Q: What does HSE06 give for Zn on Hf's site near the interface of amorphous HfO2 on amorphous In3GaZn2O8 (0.1 Å into the amorphous In3GaZn2O8 from interface 1, at a site bonded to 6 O) (remark: one site in one model; a metastable level; this method missed its lab check)?
A: The -1/-2 trap level above the valence band edge of amorphous In₃GaZn₂O₈ is 1.05 eV, the (-1/-2) charge transition level below the CBM of amorphous In₃GaZn₂O₈ is 1.21 eV, the -1/-2 trap level above the valence band edge of amorphous HfO₂ is 1.46 eV and the (-1/-2) charge transition level below the CBM of amorphous HfO₂ is 4.09 eV.